{"formula": "GaAs", "case": "N-Si pair (N_{As}–Si_{Ga}), charge 0, spin 1/2, about Cs symmetry, nucleus: As with 1 Si at 2.45 Å and 3 Ga at 2.48 to 2.51 Å, 2.45 Å from the atom with the most spin, mean of 2 alike", "xc": "HSE06", "remark": "this charge is never the stable one; probably depends on the cell's size", "eQV_zz/h at the ⁷⁵As nucleus [MHz]": 65.0, "EFG asymmetry parameter η": 0.13, "spin density integrated over the atom's Voronoi cell [electrons]": 0.028, "atomic s spin population ρs (PAW sphere) [electrons]": 0.005, "p-projected spin magnetization within the atom's PAW sphere [electrons]": 0.005, "integrated d spin density inside the atomic PAW sphere [electrons]": 0.002}
{"formula": "monoclinic ZrO2", "case": "Co substituting for Zr, charge 0, spin 5/2, about C1 symmetry, nucleus: O with 1 Co at 1.84 Å and 2 Zr at 2.11 to 2.18 Å, 1.84 Å from the atom with the most spin", "xc": "r²SCAN on HSE06 geometries", "remark": "in a test radical the isotropic part was over 25% off the all-electron value", "¹⁷O A_iso [MHz]": -20.5, "anisotropic part b of the ¹⁷O hyperfine interaction (A∥ = a_iso + 2b) [MHz]": 3.62}
{"formula": "the reaction W((CH3)3CN)2(N(CH3)2)2(g) + NH3(g) → W(s) + 5 HCN(g) + 7 CH4(g)", "xc": "ωB97M-V with measured sublimation enthalpies", "remark": "this method missed its lab check", "ΔHr at 298 K [eV]": 3.67}
{"formula": "amorphous oxide with a metal composition of In:Ga:Zn = 1:1:2", "case": "Ga atom (neighbours O at 1.81, 1.86, 1.87 and 1.88 Å; nearest metal Ga at 3.06 Å; 2.45 Å from the defect) at interstitial H (charge +1; as a hydroxyl; nearest metals Ga at 2.5 Å, Zn at 2.6 Å, Ga at 2.7 Å, In at 2.7 Å and In at 2.8 Å)", "xc": "r2SCAN", "remark": "such values missed their lab check; a learned potential made the glass; includes a lasting rearrangement of the glass", "gallium-71 quadrupolar coupling C_Q [MHz]": -11.4, "EFG asymmetry parameter η": 0.69}
{"formula": "initially bare rutile GeO2(110) surface at HBr coverage of 8.4 nm⁻²", "case": "surface unit cell of 1.07 nm²", "xc": "r²SCAN+rVV10", "remark": "a rebuilt layer, which a real surface needn't reach; sensitive to the slab's thickness", "change in the vacuum level from the unmodified surface, with potentials aligned deep in the slab [eV]": -1.52}
{"formula": "polar orthorhombic (Pca21) HfO2 with Mg on 6.25% of the cation sites and compensating vacancies on 3.12% of the O sites", "case": "in-plane lattice fixed to the polar phase's (111) plane at 0% biaxial strain, most stable orientation of this phase, one Hf30Mg2O62 special quasirandom structure", "xc": "r²SCAN+rVV10", "effective coordination number of Mg": 5.2, "mean bond length around Mg [Å]": 2.076, "effective coordination number of Hf": 6.6, "mean bond length around Hf [Å]": 2.125, "effective coordination number of O": 3.4, "mean bond length around O [Å]": 2.122}
{"formula": "amorphous Al2O3 with 7.2 OH per nm²", "case": "O atom (bonded to C and Ti, and to Al of the surface; O-C 1.45 Å, O-Ti 1.95 Å, O-surface Al 1.84 Å) of intact adsorbed Ti(OiPr)4, coverage 0.45 per nm²", "xc": "HSE06 ΔSCF on r²SCAN+rVV10 geometries", "remark": "its lab check passed, but had no case like this; one small patch, and a learned potential made the glass; the surface is metastable, as it has a lower form; a bond of the surface opens", "O 1s binding energy (referenced to the vacuum level of the adsorbate-free surface, calibrated to one measured line) [eV]": 537.46, "O 1s binding energy shift relative to the substrate peak [eV]": 1.47}
{"formula": "amorphous In-Ga-Zn oxide (In:Ga:Zn = 2:1:2)", "case": "Zn atom (bonded to 4 O; 2.36 Å from the defect) at interstitial H (charge -1; as a hydroxyl; nearest metals Zn at 2.4 Å, In at 2.5 Å, Zn at 2.6 Å, Zn at 3.0 Å and In at 3.0 Å)", "xc": "HSE06 on r²SCAN geometries", "remark": "such values missed their lab check; a learned potential made the glass; it may ionize in a larger cell; metals trap two of the electrons, and in HSE06 such forms are almost never as stable as charge +1; includes a lasting rearrangement of the glass; the sign means little, as η is near 1", "nuclear quadrupole coupling constant C_Q of ⁶⁷Zn [MHz]": -11.6}
{"formula": "Pt", "sg": "Fm-3m", "case": "Mo on Pt's site at the coherent twin boundary on (111)", "xc": "r2SCAN", "Bader charge of Mo at the site nearest the fault plane [e]": 1.36, "nearest-neighbor distance of Mo on the site nearest the fault plane [Å]": 2.739, "Bader charge of Mo far from the fault [e]": 1.37, "nearest-neighbor distance of Mo far from the fault [Å]": 2.734, "ΔV_rel at a site remote from the fault plane [Å^3]": -0.4}
{"formula": "β-Si3N4(0001) with 6.0 NH2 and 6.0 NH per nm²", "case": "etch step (*N)2(*NH)Sn(NH2) + HCl(g) → (*N)2(*NH)SnCl + NH3(g) (HCl replacing NH2; Sn in place of the reacting Si atom), 1.50 nm² cell", "xc": "HSE06-D3(BJ)//r²SCAN+rVV10 with a ωB97M-V cluster correction", "remark": "r2SCAN+rVV10 missed its lab check on barriers; a higher saddle may lie on the way; the saddle covers only a later part of the step; the saddle covers only part of the step", "reverse barrier height measured from the adsorbed product state [eV]": 0.28}
{"formula": "slab of GaN with SiO2-covered polar faces", "case": "Si atom (bonded to 3 O at 1.58 to 1.60 Å and 1 F at 1.68 Å; bonded to the added F; 2.0 Å into the amorphous SiO2 from the interface at the Ga face (0001) of GaN) at an O vacancy with added F (charge +1; 1.0 Å into the amorphous SiO2 from the interface at the Ga face (0001) of GaN) in a stack", "xc": "HSE06", "remark": "one small model of the interface", "IAO partial charge on Si in the ground state [e]": 1.85}
{"formula": "ordered Hf0.5Zr0.5O2", "sg": "#7", "case": "La-H pair (La_{Zr}–H_{i}), atomically ordered alloy, global-minimum geometry for each charge state q", "xc": "HSE06", "remark": "not checked against measurements", "CTL (0/-2) referenced to the valence band edge, cell volume changed hydrostatically by -1.5% [eV]": 3.877, "CTL (0/-2) referenced to the valence band edge, cell volume changed hydrostatically by +1.5% [eV]": 3.858, "ε(0/-2) − E_VBM at -2% biaxial (001) strain [eV]": 3.761, "ε(0/-2) − E_VBM at +2% biaxial (001) strain [eV]": 3.950, "Fermi level above EV at which the stable charge state changes between 0 and -2, at -1% strain under uniaxial stress along [100] [eV]": 3.833, "Fermi level above EV at which the stable charge state changes between 0 and -2, at +1% strain under uniaxial stress along [100] [eV]": 3.891}
{"formula": "Bi at the Σ13 (320)[001] symmetric tilt grain boundary in fcc Cu", "case": "solute on the roomiest Cu site, 0.69 nm² of boundary per solute atom", "xc": "r2SCAN", "remark": "this method missed its lab check", "segregation energy ΔE_seg from a bulk Cu substitutional site (negative if bound) [eV]": -1.47}
{"formula": "amorphous In-Zn mixed oxide with a molar In-to-Zn ratio of 2:1", "case": "O atom (neighbours Zn at 2.09 Å (which has 4 O), In at 2.10 Å (3 O), In at 2.17 Å (6 O), In at 2.27 Å (6 O); 3.16 Å from the defect) at an O vacancy holding one H (charge 0; as H on metal; the missing O was bonded to 3 In; nearest metals In at 1.8 Å, In at 2.3 Å, In at 2.3 Å, Zn at 3.1 Å and In at 3.5 Å)", "xc": "LAK on r²SCAN geometries", "remark": "not checked against measurements; a learned potential made the glass; it may ionize in a larger cell; this form is never the stable one in HSE06", "A_iso(¹⁷O) [MHz]": -32.3, "¹⁷O hyperfine coupling Axx (smallest-magnitude principal value) [MHz]": -23.9, "principal ¹⁷O HFCC (middle in magnitude) [MHz]": -24.3, "¹⁷O HFC tensor principal value of greatest magnitude [MHz]": -48.7}
{"formula": "Al3Hf", "sg": "I4/mmm", "case": "free-standing 3.05 nm thick (112) film, D022 structure, 13 atomic layers, 300 K, current along [11-1]", "xc": "RPBE on rescaled r²SCAN geometries", "remark": "not checked against measurements", "ballistic conductance per width G/W at -0.2 eV relative to the Fermi level [G₀/nm]": 15.1, "ballistic conductance per width G/W at -0.1 eV relative to the Fermi level [G₀/nm]": 14.1, "ballistic conductance per width G/W at +0.1 eV relative to the Fermi level [G₀/nm]": 12.8, "ballistic conductance per width G/W at +0.2 eV relative to the Fermi level [G₀/nm]": 11.5}
{"formula": "amorphous In-Ga-Zn oxide (In:Ga:Zn = 3:2:1)", "case": "Ga atom (bonded to 4 O; 3.72 Å from the defect) at interstitial H (charge -1; as H on metal; nearest metals In at 1.8 Å, In at 2.2 Å, Zn at 2.8 Å, In at 3.2 Å and Ga at 3.4 Å)", "xc": "HSE06 on r²SCAN geometries", "remark": "such values missed their lab check; a learned potential made the glass; usually not the lowest form at this charge", "gallium-71 quadrupolar coupling C_Q [MHz]": 14.2}
{"formula": "a single Ga adatom on monolayer 1T-ZrS2", "xc": "rev-vdW-DF2", "remark": "the same calculation in r2SCAN+rVV10 missed its lab check on barriers", "adatom migration barrier for hopping in the most favorable direction [eV]": 0.129}
{"formula": "the gas-phase ligand exchange WO2Cl2 + SiH2Cl2 → WH(O)2Cl + SiHCl3", "xc": "PW6B95-D3(BJ)//ωB97X-D3(BJ)", "remark": "not checked against measurements", "enthalpy barrier at 298 K with respect to the free reactants on the singlet potential energy surface [kJ/mol]": 96.4}
{"formula": "c-BN", "case": "Si at an interstitial site, defects of charge +2 at 1 × 10²⁰ cm⁻³, no scattering by free electrons or holes", "xc": "HSE06 (partly with r²SCAN force constants) + T-matrix and Boltzmann transport", "remark": "the same calculation in r2SCAN missed its lab check on dopants that give free carriers; the defect's scattering is probably a little low; from a small supercell, whose images affect the defect strongly", "κ_lat(200 K) [W m-1 K-1]": 315, "κ_lat(400 K) [W m-1 K-1]": 216, "κ_lat(600 K) [W m-1 K-1]": 199}
{"formula": "missing O atom near the interface of a SiO2 film on Si(111)", "case": "depth 3.3 Å in a-SiO2 from interface 1, site with 2 Si bonds, Fermi level at the Si valence-band maximum, referenced to O2 molecules", "xc": "r2SCAN", "remark": "one site in one model; not checked against measurements", "E_form(q = 0) [eV]": 5.06}
{"formula": "fluorinated monoclinic HfO2(-111), with 18.3 F per nm²", "case": "W atom (bonded to 6 C) of intact adsorbed W(CO)6, coverage 0.76 per nm²", "xc": "PBEsol ΔSCF on r²SCAN+rVV10 geometries", "remark": "its lab check passed, but had no case like this; the surface is metastable, as it has a lower form; its calibration, in a metal, may not carry over; a bond of the surface opens; less sure for a transition metal in a compound", "W 4f7/2 binding energy (referenced to the vacuum level of the adsorbate-free surface, calibrated to one measured line) [eV]": 37.90}
{"formula": "Si_Se defect in a free-standing 1T-HfSe2 monolayer", "xc": "HSE06", "remark": "such sites, shapes and spins missed their lab check", "μ_spin, net, at charge 0 [μ_B]": 0.0, "minimum Si–Hf distance for defect charge 0 [Å]": 2.57, "Bader (QTAIM) charge of the Si atom, q = 0 [e]": -0.63, "μ_spin, net, at charge -1 [μ_B]": 1, "minimum Si–Hf distance for defect charge -1 [Å]": 2.59, "Bader (QTAIM) charge of the Si atom, q = -1 [e]": -0.96}
{"formula": "the gas-phase ion-pair formation e⁻ + CrCp(CO)(NO) → Cr(CO)(NO)⁺ + Cp⁻ + e⁻", "xc": "r²SCAN-D4//ωB97X-D3(BJ)", "remark": "not checked against measurements", "thermochemical reaction threshold ΔE(0 K) [eV]": 9.69}
{"formula": "CH3C(CH2)CH3 adsorbed on Hf/N-terminated HfN(100)", "xc": "rev-vdW-DF2", "remark": "this method missed its lab check", "adsorbate binding energy (negative = attractive) [eV]": -0.90, "formation energy referenced to gas-phase CH4 and H2 [eV]": 2.39}
{"formula": "amorphous Ga-Zn oxide (Ga:Zn = 2:1)", "case": "O atom (bonded to 2 Ga and 1 Zn; 3.13 Å from the defect) (the higher in shift of 2 such) at an O vacancy holding two H (charge +2; as one H on metal and a hydroxyl; the missing O was bonded to 2 Ga and 2 Zn; nearest metals Ga at 1.9 Å, Zn at 1.9 Å, Ga at 2.4 Å, Zn at 2.5 Å and Zn at 3.3 Å)", "xc": "r2SCAN", "remark": "not checked against measurements; a learned potential made the glass; without the cell's charged background, about 0.2 eV higher per unit of positive charge; with the core hole its sign may differ", "initial-state oxygen 1s core-electron binding energy minus its mean value in the film without defects [eV]": -0.26, "initial-state O 1s core-level shift (CLS) from the same atom's binding energy in the pristine structure [eV]": -0.56}
{"formula": "reaction Al(CH3CH(CH2)CH3)(acac)* → Al(CH3CH(CH2)CH3)* + acac* on Al/Cu-terminated η2-CuAl(001) (axes b < c < a)", "case": "acac: acetylacetonate", "xc": "rev-vdW-DF2", "TS Al···O distance (bond cleavage) [Å]": 3.06, "absolute value of the transition-state imaginary frequency, frozen slab [cm^-1]": 36, "ΔZPE‡ (forward) [eV]": -0.02}
{"formula": "aqueous Si-O scission with H3PO4 as the etching species (SiF3-OSiH3 cluster for SiO2)", "case": "extra explicit waters: 6, etchant: 1 M, mechanism: associative", "xc": "LC-ωPBE-D3(BJ)/SMD//B3LYP-D4", "remark": "this method missed its lab check", "ΔG of the reactant complex vs. separated reactants (25 °C) [kJ/mol]": 40.2, "free energy of the Si–O bond-forming transition state TS1 relative to the isolated reactants at 25 °C [kJ/mol]": 46.9, "Gibbs energy change from the separated reactants to the first intermediate (adduct) at 25 °C [kJ/mol]": 9.3, "Gibbs free energy of TS2 (Si–O bond formation) relative to the separated reactants at 25 °C [kJ/mol]": 26.9, "G_rel of intermediate 2 (adduct, 25 °C, reference: reactants at infinite separation) [kJ/mol]": -2.0, "ΔG(separated reactants → TS3) at 25 °C with 3 H transfers in TS3 [kJ/mol]": 15.1}
{"formula": "gas-phase formation of HfHI3 and GeH3I from HfI4 and GeH4 via ligand exchange", "xc": "ωB97M-V//ωB97X-D3(BJ)", "remark": "not checked against measurements", "ΔH of reaction at 298 K [kJ/mol]": 108.9, "reaction Gibbs free energy (T = 100 °C, p = 1 bar) [kJ/mol]": 94.1, "reaction Gibbs free energy (T = 200 °C, p = 1 bar) [kJ/mol]": 89.2, "reaction Gibbs free energy (T = 300 °C, p = 1 bar) [kJ/mol]": 84.2, "reaction Gibbs free energy (T = 400 °C, p = 1 bar) [kJ/mol]": 79.0}
{"formula": "barium and tungsten co-doped HfO2, monoclinic P21/c polymorph, 6.25% and 6.25% of cation sites respectively", "case": "zero stress, one Hf28Ba2W2O64 special quasirandom structure (SQS)", "xc": "r²SCAN+rVV10", "remark": "not checked against measurements", "energy relative to the polar orthorhombic Pca2_1 phase [meV per formula unit]": -20.7}
{"formula": "a 6-atom Bi cluster on monolayer 1T-SnS2", "case": "lowest form found, unreacted with the surface", "xc": "r²SCAN+rVV10", "remark": "this method missed its lab check", "mean adsorption energy per atom relative to free atoms (positive = exothermic) [eV]": 2.09, "fragmentation energy, N → 4 + 2 atoms, both fragments adsorbed [eV]": 1.48, "fragmentation energy, N → 3 + 3 atoms, both fragments adsorbed [eV]": 1.44}
{"formula": "Ge", "case": "S-Sn pair (S_{Ge}–Sn_{Ge}), energetically preferred configuration in each charge state", "xc": "HSE06", "hydrostatic strain-induced shift in formation energy for charge state q = 0 at ΔV/V = -1.5% [meV]": 79, "hydrostatic strain-induced shift in formation energy for charge state q = 0 at ΔV/V = +1.5% [meV]": -83, "formation energy relative to the unstrained crystal at +2% biaxial strain in the (001) plane, most stable orientation, defect charge 0 [meV]": -197, "formation enthalpy change of the defect in charge state 0 with uniaxial loading along [110] to -1% strain, preferred orientation [meV]": -10, "formation enthalpy change of the defect in charge state 0 with uniaxial loading along [110] to +1% strain, preferred orientation [meV]": -94}
{"formula": "B interstitial at the (103)[010] symmetric tilt GB in C11b WSi2", "case": "area per solute atom of 1.00 nm²", "xc": "RPBE", "remark": "not checked against measurements", "minimum segregation energy over all sites, referenced to an interstitial site in bulk WSi2 (negative = attractive) [eV]": -1.61}